Simulation summary

* electron-induced charge-separating dissociation of the isolated ScCl$_3$(THF) complex into ScCl$_3$⁻ and THF⁺, with the electron scattered, thf: tetrahydrofuran: ωB97M-V//ωB97X-D3(BJ) (remark: not checked against measurements) thermochemical threshold at 0 K 8.97 eV
* amorphous In-Ga-O with In:Ga = 1:5, O atom (bonded to 3 Ga; 3.89 Å from the defect) at an O vacancy (charge +2; the missing O was bonded to 3 Ga; nearest metals Ga at 1.9 Å, Ga at 2.2 Å, Ga at 2.8 Å, Ga at 3.0 Å and Ga at 3.3 Å): LAK on r2SCAN geometries (remark: such values missed their lab check; a learned potential made the glass; includes a lasting rearrangement of the glass; the sign means little, as η is near 1) C_Q(¹⁷O) 4.85 MHz
* bixbyite In$_2$O$_3$, Ir$_{In}$, charge +1, spin 1/2, on the In site with 6 O at a mean 2.18 Å, about Ci symmetry, nucleus: In with 6 O at 2.11 to 2.22 Å, 3.83 Å from the atom with the most spin, mean of 4 alike: DD-PBE0 on HSE06 geometries ¹¹⁵In nuclear quadrupole coupling constant -136 MHz, spin density integrated over the atom's Voronoi cell 0.001 electrons
* dissociation of adsorbed CHCHC into adsorbed CHCC and adsorbed H on the Si-terminated (021) surface of ZrSi$_2$ (c < a < b setting): harmonic transition-state theory on r2SCAN+rVV10//rev-vdW-DF2 (remark: the same calculation in rev-vdW-DF2 missed its lab check on barriers; a much lower path may exist) log10 k$_{fwd}$ (s⁻¹) at 200 °C -1.3, log10 k$_{fwd}$ (s⁻¹) at 300 °C 1.2, log10 k$_{fwd}$ (s⁻¹) at 400 °C 3.1, log10 of the reverse reaction rate per site in s⁻¹ at unit coverages and 300 °C 1.0
* Ru (space group P6$_3$/mmc, #194), defect pair of titanium and off-center fluorine, each replacing one ruthenium atom,, cell with 96 lattice sites, actual separation 1.95 Å, nominal site separation 2.71 Å, 4 bridging host atoms, F 4-fold coordinated to Ru: DFT (r2SCAN) change in total relaxation volume on association of the two defects -0.5 Å^3, maximum displacement d$_{max}$ of the host atoms 0.11 Å, Ti Bader charge 1.49 e, shortest titanium-ruthenium distance 2.62 Å, Ti off-site displacement 0.06 Å, F Bader charge -0.73 e
* gaseous MoMe(CO)2, name: dicarbonyl(methyl)molybdenum: G0W0@ωB97X-D3(BJ)//ωB97X-D3(BJ) (remark: not checked against measurements) BE of occupied level 1 (levels counted from the highest, degeneracies grouped) 7.3 eV, BE of occupied level 2 (levels counted from the highest, degeneracies grouped) 7.8 eV, BE of occupied level 3 (levels counted from the highest, degeneracies grouped) 8.0 eV, BE of occupied level 4 (levels counted from the highest, degeneracies grouped) 8.4 eV, BE of occupied level 5 (levels counted from the highest, degeneracies grouped) 10.0 eV, BE of occupied level 6 (levels counted from the highest, degeneracies grouped) 13.8 eV
* CdF$_2$ bulk (space group Fm-3m), etch reaction CdF2(s) + 2 CO(g) → CdF2(CO)2(g): HSE06-D3(BJ)//r2SCAN+rVV10 (remark: only r2SCAN+rVV10 has a lab check's verdict) ΔE$_{rxn}$ per atom removed (overall reaction) 2.55 eV
* an O vacancy holding one H in amorphous In-Al-Zn oxide (In:Al:Zn = 3:1:2), mean over sites: HISS (remark: a learned potential made the glass; not checked against measurements; some of its traps are shallow in r2SCAN, and may ionise in a larger cell; at some sites another trap is over 1 eV lower) E$_c$ − ε(-1/+1) -0.33 eV, (+1/-1) charge transition level below the conduction band minimum, after any downhill hop in each charge state -0.49 eV
* α-cristobalite SiO2(101) with 4.9 single silanols per nm², band of the Si-O stretch of OH bonded to Si (2 modes per cell) at the reacting site after the step O-HfI3* + NH3 → O-HfI2(NH2)* + HI (earlier: HfI4 binds at O-H and loses I as HI), 1.6 nm² cell: r2SCAN+rVV10 (remark: not checked against measurements; the product may have lower forms) out-of-plane IR intensity per cell 49 km/mol
* 4H-SiC (space group P63mc), S on C's site next to vanadium (V, which isn't a vacancy) on Si's site, 4H polytype, charge 0, spin 3/2, on the quasi-cubic site of C and the quasi-cubic site of Si, about Cs symmetry, nucleus: C with 3 Si at 1.81 to 1.83 Å and 1 V at 2.04 Å, 2.04 Å from the atom with the most spin, mean of 2 alike: hybrid DFT (HSE06) ¹³C hyperfine tensor eigenvalue with the smallest absolute value -8.58 MHz, principal ¹³C hyperfine coupling constant of intermediate magnitude -8.81 MHz, largest-magnitude principal value of the ¹³C hyperfine tensor -11.0 MHz, core contribution to A$_{iso}$(¹³C) 0.24 MHz
* ZnO, layered hexagonal, buckling suppressed by constraint, Zr dopant on 2.08% and compensating V$_{cation}$ on 2.08% of cation sites, unstressed, disorder represented by a single Zn$_{46}$ZrO$_{48}$ quasirandom cell: r2SCAN+rVV10 (remark: the same calculation in HSE06 missed its lab check) calculated E$_g$ (counting any defect levels) 1.43 eV
* unsupported (101) nanosheet comprising 5 cationic layers of t-Hf$_{0.5}$Zr$_{0.5}$O$_2$ (P42/nmc), indexing cell: 3.6 × 3.6 × 5.2 Å, cation order: alternating Hf/Zr planes, HF coverage: 4 per 45 Å² cell on each face: PBEsol on r2SCAN+rVV10 geometries (remark: not checked against measurements; the bare film is only metastable; it may have no barrier to the lower form; only metastable) [E(slab + n HF) − E(bare slab) − n E(HF)]/n -1.496 eV
* otherwise H-terminated Si(110), band of the Si-H stretch of SiH bonded to Ge and two Si (one mode per cell) beside the reacting site before the step SiH2Cl2(g) → SiHCl2* + H* (at two bonded surface atoms (bare Ge and bare Ge)), cell covering 1.3 square nanometres: DFT-PBEsol (remark: not checked against measurements; rough, from few k-points) in-plane IR intensity per cell (x + y) 75 km/mol
* HfS2 (P-3m1) with P on 1.04% of the S sites (3.1×10²⁰ cm⁻³), layered bulk, ordered array of neutral dopants, undoped r2SCAN+rVV10 cell: r2SCAN+rVV10 (remark: not checked against measurements) direction-averaged linear strain of the lattice at zero stress -0.036 %, relative c-axis expansion expected on cell optimization -0.234 %, in-plane lattice strain (⊥ c) on relaxing the cell 0.063 %, fractional lattice constant change divided by dopant number density -1.16 Å^3, calculated energy gap change attributable purely to doping-induced lattice strain -0.006 eV
* outward H migration at ferromagnetic Co(0001), 14.7 at./nm² of adsorbed H (7 per simulation cell), weakest-bound atom migrating from the deeper (2.15–4.3 Å) to the shallower (≤ 2.15 Å) subsurface region, most stable site in each, others as surface spectators: BEEF-vdW on rescaled rev-vdW-DF2 geometries (remark: not checked against measurements) energy barrier for the entire pathway, neglecting zero-point vibrational energy 0.60 eV
* second transition state in the aqueous cleavage of the Si-O bond of Si(OH)2F-OH by H3PO4 with H3O⁺, 3 further explicit waters, etchant at 1 mol/L, its parts already together, associative path; at this point: H transfer: B3LYP-D4/C-PCM silicon–oxygen separation along the bond to the leaving group 1.662 Å, absolute value of the imaginary frequency 520 cm-1
* reaction Mo((CH3)3CN)2(N(CH3)2)2* → Mo(CH3C(CH2)(CH3)N)((CH3)3CN)(N(CH3)2)2* + H* on Si-terminated tetragonal MoSi2(112) precovered with 4.8 CH3 per nm², 1.65 nm² of surface per periodic cell: rev-vdW-DF2 (remark: the surface itself rearranges; the layer rearranges into a higher form than its reference, and a lower one may exist) length of the breaking C-H bond in the transition state 1.65 Å, absolute value of the transition-state imaginary frequency, frozen slab 997 cm-1, net Bader charge on the adsorbate in the activated complex -1.21 e, ZPE difference between transition state and initial state -0.04 eV
* interstitial O near the interface of Hf$_{0.5}$Zr$_{0.5}$O$_2$/SiO$_2$ on Si(001), 0.1 Å into the Si from interface 4, lower (001) face of Si against SiO$_2$, bonded to 2 Si at charge 0 and to 2 Si at charge -2: DFT (r2SCAN) (remark: one site in one model; one charge is only metastable; the defect moves or rebonds away from this site; not converged with the cell's size; the same calculation in HSE06 missed its lab check) thermodynamic transition level ε(0/-1) relative to the Si valence band maximum 1.80 eV
* Zn_Al near the a-Al$_2$O$_3$/a-InGa$_3$Zn$_2$O$_8$ interface, site in the amorphous Al$_2$O$_3$ film, 0.2 Å off interface 2, CN = 4 (O): hybrid DFT (HSE06) (remark: one site in one model; a metastable level; involves a charge at which the stack's own anions bond to each other; this method missed its lab check; includes rebonding) configuration-coordinate difference ΔQ between the +1 and 0 charge states 9.9 amu^½ Å
* (-111)-oriented monoclinic HfO$_2$ after surface hydroxylation (2.3 × 10¹⁴ terminal and 2.3 × 10¹⁴ bridging OH groups/cm²), N atom (in C9H17N2Zr; bonded to 2 C and Zr, and to Hf of the surface; one of 2 alike) of the adsorbed product of the step O-H* + ZrCp(NMe2)3 → O-Zr(C5H5)(NMe2)2* + HNMe2, θ = 0.76 nm⁻²: r2SCAN+rVV10 (remark: the product may have lower forms) nitrogen–carbon bond length 1.47 Å, nitrogen–zirconium bond length 2.24 Å, length of the N-Hf bond to the substrate 2.36 Å, height above the topmost non-hydrogen atom of the adsorbate-free surface 0.6 Å
* hydroxylated anatase TiO$_2$(001) with 4.7 terminal OH/nm², reaction OH* + tBuOH → OtBu* + H2O (surface group's replacement), cell cross-section 1.28 nm² parallel to the surface: r2SCAN+rVV10 (remark: not checked against measurements) surface reaction barrier from the adsorbed reactant, E$_{act}$ 0.33 eV, energy of the transition state above the separated reactants -0.61 eV, energy barrier of the reverse surface reaction, from adsorbed products 0.17 eV, overall energy barrier including desorption (largest rise from any state to a later one) 0.56 eV
* CH$_2$ on Mo(110) precovered with 1.7 ethylbenzene molecules per nm², 1.75 nm² cell, PhEt: ethylbenzene: rev-vdW-DF2 (remark: the search may have missed a lower arrangement of the layer) minimum adsorbate–surface C–Mo distance 2.19 Å, minimum adsorbate–surface H–Mo distance 2.00 Å, largest C-H bond length inside the adsorbate 1.17 Å
* Mo$_3$Si (molybdenum silicide) (space group Pm-3n, #223), Co$_{Si}$: optB86b-vdW on r2SCAN geometries local magnetic moment on Co 0.42 Bohr magnetons
* a single Pt adatom at an A step (with a square microfacet) of Au(111): RPBE ΔE(terrace → step foot) -0.850 eV